Crystal, Space group, Case, Theory, Result
Bi3InO, "Pm-3m, cubic", -, PBEsol, density of states within about 0.2 eV of the Fermi level 0.699 states/eV per atom
InAl3N3As, "Pm, monoclinic", -, PBEsol, density of states within about 0.2 eV of the Fermi level 0.078 states/eV per atom
La3AlO, "P4/mmm, tetragonal", -, LAK, density of states within about 0.2 eV of the Fermi level 0.908 states/eV per atom
CaLu2AlO, "P4/mmm, tetragonal", -, LDA, density of states within about 0.2 eV of the Fermi level 0.398 states/eV per atom
TiZr2, "P6/mmm, hexagonal", -, HSE06, density of states within about 0.2 eV of the Fermi level 0.694 states/eV per atom; mean Fermi velocity 3.218 10⁵ m/s
ZrVSb, "I4/mmm, tetragonal", -, HSE12s, density of states within about 0.2 eV of the Fermi level 0.419 states/eV per atom
Nb2PdSi2, "Immm, orthorhombic", "+1.5% strain along the [100] axis, no transverse cell relaxation", PBEsol, "density of states within about 0.2 eV of the Fermi level 0.339 states/eV per atom; energy relative to the unstrained cell 3.369 meV/atom; uniaxial stress, positive in tension 4.773 GPa"
ScWF6, "Fm-3m, cubic", -, r2SCAN, density of states within about 0.2 eV of the Fermi level 1.441 states/eV per atom
Nd2BiO2, I4/mmm, -, HSE06, density of states within about 0.2 eV of the Fermi level 0.814 states/eV per atom; spin polarisation near the Fermi level 85.40 %; largest spin moment on one atom 3.037 μB
TaRu3, "I4/mmm, tetragonal", keeping the WRu3 lattice, LDA, density of states within about 0.2 eV of the Fermi level 1.004 states/eV per atom; mean Fermi velocity 4.643 10⁵ m/s
Y3ScO, "Pm-3m, cubic", -, WC, density of states within about 0.2 eV of the Fermi level 1.147 states/eV per atom; shear modulus (Hill average) 33.09 GPa; Young's modulus (Hill average) 86.30 GPa; elastic constant C11 94.64 GPa; elastic constant C12 62.75 GPa; elastic constant C44 53.71 GPa
Sc2VAlN, "P4/mmm, tetragonal", -, LDA, density of states within about 0.2 eV of the Fermi level 0.686 states/eV per atom; spin polarisation near the Fermi level -19.88 %; largest spin moment on one atom 0.341 μB
SnGe3, "R-3m, rhombohedral", +2% uniaxial deformation along [11-20], HSE06, "density of states within about 0.2 eV of the Fermi level 0.028 states/eV per atom; energy relative to the unstrained cell 3.265 meV/atom; uniaxial stress, positive in tension 2.012 GPa"
Ge2SSeTe2, "P3m1, trigonal", keeping the Sn2SSeTe2 lattice, HSE06, density of states within about 0.2 eV of the Fermi level 0.755 states/eV per atom
Hf3Se, Cmcm, -, HSEsol, density of states within about 0.2 eV of the Fermi level 0.394 states/eV per atom
HfAu4Ag, "C2/m, monoclinic", -, vdW-DF2, density of states within about 0.2 eV of the Fermi level 0.576 states/eV per atom